Formula & Space group & System & Method & Remark & Result \\
\hline
triclinic Ba$_3$Nb$_2$O$_2$(PO$_4$)$_4$ & No. 2 & fluorine on the oxygen site, 2i site at (0.23, 0.57, 0.6), under the growth conditions most favorable for the defect & r²SCAN with HSE06 band edges & further charges may be stable & E$_{form}$ at the VBM (q = 0) 0.59 eV \\
rhombohedral Mg$_4$TeSe$_3$ & No. 160 & - & r²SCAN + spin-orbit coupling & - & undoped thermopower at 900 K with ∇T along a -399 uV/K; undoped c-axis Seebeck coefficient at 900 K -1221 uV/K \\
Ca4AuInPb2 & R-3m & 197Au Mössbauer spectrum & r²SCAN & - & QS(Au) 0.26 mm/s; EFG V$_{zz}$ (Au) 2.42 ×10²¹ V/m²; EFG asymmetry parameter η at the Au site 0.00 \\
tetragonal CaO$_2$(001)/tetragonal MgF$_2$(100) & - & - & r²SCAN+rVV10 with HSE06 band edges & this method missed its lab check & band offset CBM(film) − CBM(substrate) 0.52 eV \\